First-principles data

CdLi2O2 in No. 164 by r2SCAN meta-GGA → r2SCAN high-frequency relative permittivity 3.79
Zr2CaBaO6 in No. 44 by HSE06 hybrid DFT → computed Eg 5.25 eV